Ba2AgAuBi2 in P-6m2, no. 187
functional: r2SCAN+rVV10
ε2^inter(0.5 eV): 6.6
ε2^inter(0.75 eV): 10
ε2^inter(1 eV): 9.4
ε2^inter(1.25 eV): 7.8
ε2^inter(1.5 eV): 8.5
ε2^inter(2 eV): 26

NbCu2 in P6/mmm, no. 191
functional: r2SCAN
ε2^inter(0.5 eV): 12
ε2^inter(0.75 eV): 19
ε2^inter(1 eV): 28
ε2^inter(1.25 eV): 37
ε2^inter(1.5 eV): 45
ε2^inter(2 eV): 39

Ca6GaSn2 in P-62m
functional: r2SCAN
ε2^inter(0.5 eV): 1.2
ε2^inter(0.75 eV): 2.8
ε2^inter(1 eV): 6.4
ε2^inter(1.25 eV): 22
ε2^inter(1.5 eV): 22
ε2^inter(2 eV): 20

Sr2Pd6BiSb in C2/m, no. 12
functional: r2SCAN
ε2^inter(3 eV): 9.6
ε2^inter(5 eV): 4.4